Simulation summary

GaO3Sr [Pm-3m, no. 221]
functional: r2SCAN
maximum on-site magnetic moment: 0.32 Bohr magnetons
saturation magnetisation μ_0M_s: 0.20 T
magnitude of the spin polarization at the Fermi level: 100 %
min(E_non-FM) − EFM: 8 meV per magnetic atom

RuB3 [P-6m2]
functional: r2SCAN
ΔHf: -0.16 eV atom⁻¹

AgTe4 [R-3m, no. 166], start: PBEsol
functional: G0W0@PBEsol
electron lifetime at 2 eV (G0W0 on PBEsol): 4.9 fs
electron IMFP at 2 eV from PBEsol-based G0W0: 2.9 nm
inelastic lifetime τ of 2 eV holes from PBEsol-based G0W0: 5.6 fs
PBEsol+G₀W₀ inelastic mean free path (IMFP) of 2 eV holes: 4.8 nm
electron IMFP at 5 eV from PBEsol-based G0W0: 1.9 nm

AlSn2Ge2 [I-4]
functional: r2SCAN+rVV10
atomic volume: 27.7 A^3/atom

Mo2O6Sc [P2_1, no. 4]
functional: r2SCAN+U
computed bandgap: 0.92 eV

Bi2FeO6Sc [P2_1, no. 4]
functional: r2SCAN
highest longitudinal piezoelectric stress constant: 4.00 C m⁻²
maximum longitudinal piezoelectric strain coefficient: 80.9 pC/N
max. piezoelectric shear coefficient d_shear: 79.7 pC/N
dh: 50.5 pC/N
algebraically smallest principal piezoelectric strain constant under a polar-axis field: -25.7 pC/N
largest thin-film transverse piezoelectric coefficient e31,f: 3.32 C m⁻²

CdCu2O4Si [I-42m, no. 121], (213) facet
functional: r2SCAN
remark: perhaps lowered by a distortion
γ_surf: 0.61 J m⁻²

BH2P [P3m1, no. 156]
functional: HSE06
computed direct band gap: 5.34 eV